Calculated properties

Task: estimate the LDA result for CaV2O6 (C2/m) (+0.5% uniaxial strain along [001]).
Answer: calculated VBM–CBM gap 2.74 eV